Computed values

Compound; Symmetry; Theory; Remark; Heat of formation [eV per atom]
RhMnB2P2; Pm; PET-OMat-S (machine-learned potential); -; -0.1
Si5C7; Amm2; LDA; doubtful: it includes the strain energy of another functional's geometry; 0.9